crystal, space group, case, theory, remark, result
SrAg5, P6/mmm, r2SCAN structure, DFT-PBEsol, -, "product ρλ of resistivity and mean free path (constant mean free path, along a) 14.8 ×10⁻¹⁶ Ω m²; product ρλ of resistivity and mean free path (constant mean free path, along c) 8.48 ×10⁻¹⁶ Ω m²; product ρλ of resistivity and mean free path (constant mean free path, from the conductivity's mean over directions) 11.9 ×10⁻¹⁶ Ω m²"
Re2P, No. 62, "relaxed using the r2SCAN functional, b the shortest axis and c the longest", DFT-r2SCAN, -, "product ρλ of resistivity and mean free path (constant mean free path, along a) 16.6 ×10⁻¹⁶ Ω m²; product ρλ of resistivity and mean free path (constant mean free path, along b) 12.5 ×10⁻¹⁶ Ω m²; product ρλ of resistivity and mean free path (constant mean free path, along c) 11.1 ×10⁻¹⁶ Ω m²; product ρλ of resistivity and mean free path (constant mean free path, from the conductivity's mean over directions) 13.0 ×10⁻¹⁶ Ω m²"
Cs5Cd2Tl11, No. 38, "relaxed using the r2SCAN functional, a the shortest axis and b the longest", DFT-HSE06, -, "product ρλ of resistivity and mean free path (constant mean free path, along a) 23.6 ×10⁻¹⁶ Ω m²; product ρλ of resistivity and mean free path (constant mean free path, along b) 292 ×10⁻¹⁶ Ω m²; product ρλ of resistivity and mean free path (constant mean free path, along c) 464 ×10⁻¹⁶ Ω m²; product ρλ of resistivity and mean free path (constant mean free path, from the conductivity's mean over directions) 62.7 ×10⁻¹⁶ Ω m²"
Y2Ni3Si5, No. 72, "DFT-r2SCAN optimised structure, c_0 < a_0 < b_0", LAK, -, "product ρλ of resistivity and mean free path (constant mean free path, along a) 35.2 ×10⁻¹⁶ Ω m²; product ρλ of resistivity and mean free path (constant mean free path, along b) 22.1 ×10⁻¹⁶ Ω m²; product ρλ of resistivity and mean free path (constant mean free path, along c) 19.1 ×10⁻¹⁶ Ω m²; product ρλ of resistivity and mean free path (constant mean free path, from the conductivity's mean over directions) 23.8 ×10⁻¹⁶ Ω m²"
SrRu2P2, I4/mmm, r2SCAN structure, r2SCAN + spin-orbit coupling, -, "product ρλ of resistivity and mean free path (constant mean free path, along a) 18.8 ×10⁻¹⁶ Ω m²; product ρλ of resistivity and mean free path (constant mean free path, along c) 24.1 ×10⁻¹⁶ Ω m²; product ρλ of resistivity and mean free path (constant mean free path, from the conductivity's mean over directions) 20.3 ×10⁻¹⁶ Ω m²"
MoCo2B4, No. 71, r2SCAN-optimized geometry with lattice parameters a < b < c, r2SCAN + spin-orbit coupling, -, "product ρλ of resistivity and mean free path (constant mean free path, along a) 14.0 ×10⁻¹⁶ Ω m²; product ρλ of resistivity and mean free path (constant mean free path, along b) 11.3 ×10⁻¹⁶ Ω m²; product ρλ of resistivity and mean free path (constant mean free path, along c) 22.4 ×10⁻¹⁶ Ω m²; product ρλ of resistivity and mean free path (constant mean free path, from the conductivity's mean over directions) 14.7 ×10⁻¹⁶ Ω m²"
Nb2SnC MAX phase, -, -, DFT-HSE06, not checked against measurements, "product ρλ of resistivity and mean free path (constant mean free path, along a) 10.0 ×10⁻¹⁶ Ω m²; product ρλ of resistivity and mean free path (constant mean free path, along c) 18.4 ×10⁻¹⁶ Ω m²; product ρλ of resistivity and mean free path (constant mean free path, averaged over directions) 11.8 ×10⁻¹⁶ Ω m²"
La3Ta2N6, I4/mmm, r2SCAN structure, DFT-HSE06, -, "product ρλ of resistivity and mean free path (constant mean free path, along a) 27.0 ×10⁻¹⁶ Ω m²; product ρλ of resistivity and mean free path (constant mean free path, along c) 4110 ×10⁻¹⁶ Ω m²; product ρλ of resistivity and mean free path (constant mean free path, from the conductivity's mean over directions) 40.4 ×10⁻¹⁶ Ω m²"
PdCu4, No. 84, geometry optimized at the r²SCAN level, DFT-r2SCAN, -, "product ρλ of resistivity and mean free path (constant mean free path, along a) 10.6 ×10⁻¹⁶ Ω m²; product ρλ of resistivity and mean free path (constant mean free path, along c) 8.69 ×10⁻¹⁶ Ω m²; product ρλ of resistivity and mean free path (constant mean free path, from the conductivity's mean over directions) 9.86 ×10⁻¹⁶ Ω m²"
PdSbSe, No. 198, geometry optimized at the r²SCAN level, r2SCAN + spin-orbit coupling, -, product ρλ of resistivity and mean free path (constant mean free path) 26.0 ×10⁻¹⁶ Ω m²
La2Al2I, No. 194, geometry optimized at the r²SCAN level, LAK, "without dispersion, so weakly bound layers or chains may lie too far apart", "product ρλ of resistivity and mean free path (constant mean free path, along a) 21.7 ×10⁻¹⁶ Ω m²; product ρλ of resistivity and mean free path (constant mean free path, along c) 177 ×10⁻¹⁶ Ω m²; product ρλ of resistivity and mean free path (constant mean free path, from the conductivity's mean over directions) 30.6 ×10⁻¹⁶ Ω m²"
Mo3Se4, R-3, r2SCAN structure, DFT-HSE06, "this method found a gap on its coarse mesh, which may be false", "product ρλ of resistivity and mean free path (constant mean free path, along a) 107 ×10⁻¹⁶ Ω m²; product ρλ of resistivity and mean free path (constant mean free path, along c) 198 ×10⁻¹⁶ Ω m²; product ρλ of resistivity and mean free path (constant mean free path, from the conductivity's mean over directions) 127 ×10⁻¹⁶ Ω m²"
C15 ScIr2, Fd-3m, r2SCAN structure, DFT-r2SCAN, the lattice has imaginary phonons at 295 K in one or more functionals, product ρλ of resistivity and mean free path (constant mean free path) 19.7 ×10⁻¹⁶ Ω m²
Li2Tl, No. 63, "relaxed using the r2SCAN functional, a the shortest axis and b the longest", r2SCAN + spin-orbit coupling, -, "product ρλ of resistivity and mean free path (constant mean free path, along a) 16.1 ×10⁻¹⁶ Ω m²; product ρλ of resistivity and mean free path (constant mean free path, along b) 28.8 ×10⁻¹⁶ Ω m²; product ρλ of resistivity and mean free path (constant mean free path, along c) 13.1 ×10⁻¹⁶ Ω m²; product ρλ of resistivity and mean free path (constant mean free path, from the conductivity's mean over directions) 17.3 ×10⁻¹⁶ Ω m²"
CaPb3, No. 221, geometry optimized at the r²SCAN level, r2SCAN + spin-orbit coupling, the lattice has imaginary phonons at 295 K in one or more functionals, product ρλ of resistivity and mean free path (constant mean free path) 29.3 ×10⁻¹⁶ Ω m²
AlB2-type NbB2, No. 191, -, RPBE, not checked against measurements, "product ρλ of resistivity and mean free path (constant mean free path, along a) 6.18 ×10⁻¹⁶ Ω m²; product ρλ of resistivity and mean free path (constant mean free path, along c) 6.03 ×10⁻¹⁶ Ω m²; product ρλ of resistivity and mean free path (constant mean free path, averaged over directions) 6.13 ×10⁻¹⁶ Ω m²"
SrAg2Ge2, No. 139, geometry optimized at the r²SCAN level, DFT-r2SCAN, -, "product ρλ of resistivity and mean free path (constant mean free path, along a) 18.8 ×10⁻¹⁶ Ω m²; product ρλ of resistivity and mean free path (constant mean free path, along c) 12.2 ×10⁻¹⁶ Ω m²; product ρλ of resistivity and mean free path (constant mean free path, from the conductivity's mean over directions) 15.9 ×10⁻¹⁶ Ω m²"
IrBi2, No. 14, "relaxed using the r2SCAN functional, b the shortest axis and c the longest", DFT-PBEsol, "without dispersion, so weakly bound layers or chains may lie too far apart", "product ρλ of resistivity and mean free path (constant mean free path, from the conductivity's mean over directions) 90.4 ×10⁻¹⁶ Ω m²"
Ca2Pd2Ag, No. 71, r2SCAN-optimized geometry with lattice parameters a < b < c, LAK, -, "product ρλ of resistivity and mean free path (constant mean free path, along a) 15.8 ×10⁻¹⁶ Ω m²; product ρλ of resistivity and mean free path (constant mean free path, along b) 15.8 ×10⁻¹⁶ Ω m²; product ρλ of resistivity and mean free path (constant mean free path, along c) 20.9 ×10⁻¹⁶ Ω m²; product ρλ of resistivity and mean free path (constant mean free path, from the conductivity's mean over directions) 17.2 ×10⁻¹⁶ Ω m²"
Nb2Se3, P21/m, "r2SCAN structure, axes b < a < c", DFT-r2SCAN, -, "product ρλ of resistivity and mean free path (constant mean free path, from the conductivity's mean over directions) 44.7 ×10⁻¹⁶ Ω m²"
ZrTi2O, No. 65, "DFT-r2SCAN optimised structure, c_0 < a_0 < b_0", LAK, -, "product ρλ of resistivity and mean free path (constant mean free path, along a) 11.3 ×10⁻¹⁶ Ω m²; product ρλ of resistivity and mean free path (constant mean free path, along b) 14.8 ×10⁻¹⁶ Ω m²; product ρλ of resistivity and mean free path (constant mean free path, along c) 22.8 ×10⁻¹⁶ Ω m²; product ρλ of resistivity and mean free path (constant mean free path, from the conductivity's mean over directions) 15.0 ×10⁻¹⁶ Ω m²"
Nb5Cu4Si4, No. 87, geometry optimized at the r²SCAN level, r2SCAN + spin-orbit coupling, -, "product ρλ of resistivity and mean free path (constant mean free path, along a) 32.5 ×10⁻¹⁶ Ω m²; product ρλ of resistivity and mean free path (constant mean free path, along c) 23.6 ×10⁻¹⁶ Ω m²; product ρλ of resistivity and mean free path (constant mean free path, from the conductivity's mean over directions) 28.8 ×10⁻¹⁶ Ω m²"
body-centered cubic Mo, -, -, r2SCAN (VASP), not checked against measurements, product ρλ of resistivity and mean free path (constant mean free path) 6.31 ×10⁻¹⁶ Ω m²
LiZrSe2, No. 164, geometry optimized at the r²SCAN level, DFT-HSE06, the lattice has imaginary phonons at 295 K in one or more functionals, "product ρλ of resistivity and mean free path (constant mean free path, along a) 12.7 ×10⁻¹⁶ Ω m²; product ρλ of resistivity and mean free path (constant mean free path, along c) 111 ×10⁻¹⁶ Ω m²; product ρλ of resistivity and mean free path (constant mean free path, from the conductivity's mean over directions) 18.0 ×10⁻¹⁶ Ω m²"